Simulation summary

Within HSE06, Al2RbKAs2O in P-1 is found to have an average distance from K to its 12 nearest neighbors of 3.470 Å.
Within HSE06, Cs2RbKCd4P4 in C2/m is found to have an average distance from K to its 12 nearest neighbors of 3.648 Å and an average distance from Rb to its 12 nearest neighbors of 3.658 Å.